Simulation summary

CaGa2SiN4 (space group I-42m) by r²SCAN+D4 => calculated VBM–CBM gap 2.26 eV
Hf4N (space group Pm-3m, #221), -2.25% uniaxial strain along [001] by PBEsol+SOC => calculated VBM–CBM gap 0.00 eV
Zn3Hg3Se2S4 (space group Cm, #8) by OFR2 => calculated VBM–CBM gap 0.42 eV
Sc2Co3Ga (space group R-3m), at 2.5 GPa by HSE => calculated VBM–CBM gap 0.00 eV